| Compound | Space group | Case | Functional | Result | experimental value |
|---|---|---|---|---|---|
| hexagonal trisodium antimonide | P6_3/mmc, #194 | (10-10) face, 4.6 Å film | PBE | electron affinity χ 2.41 eV | Na3Sb (P63/mmc): electron affinity = 2.1 eV |
| monoclinic Zn2HfSnO6 | P2_1/c, #14 | (010) face, 10.7 Å film | PBEsol | average distance from each atom to its closest neighbor 1.976 Å; height difference between the highest and lowest nuclei in the film 10.54 Å; minimum nearest-neighbour distance 1.880 Å | - |